Benchmark for DyCl3 (C2/m)

Formation energy. Calculations give -2.68 eV/atom with r²SCAN+rVV10 and -2.632 eV/atom with r²SCAN. Experiment gives -989 kJ/mol, or -2.56 eV/atom (formation enthalpy, monoclinic AlCl3 type, 298 K, calorimetry), -983.2 kJ/mol, or -2.548 eV/atom (formation enthalpy) and -989.1 kJ/mol, or -2.563 eV/atom (formation enthalpy, β, YCl3 type, 298 K).

Density. Calculations give 3.75 g/cm³ with r²SCAN+rVV10 and 3.49 g/cm³ with r²SCAN. In the lab it is 3.67 g/cm³ (273 K), 3.59 g/cm³ (monoclinic, 298 K, X-ray density) and 3.6 g/cm³ (monoclinic).